Simulation summary

PBEsol gives ordered Hf0.4Ti0.6N (Immm) ((010) in-plane biaxial strain of +1.5%) a volume of 10.5 Å³ per atom. LAK gives Ca2AsH (P-6m2) (at a pressure of 6 GPa) a volume of 25.6 Å³ per atom.